1. CCHCCHCHO adsorbed on Ru(0001): rev-vdW-DF2 shortest bond from adsorbate C to surface Ru 2.00 Å, shortest bond from adsorbate O to surface Ru 2.03 Å, longest C-C bond length within the adsorbate 1.46 Å, longest C-H bond length within the adsorbate 1.11 Å, C-O bond length within the adsorbate 1.31 Å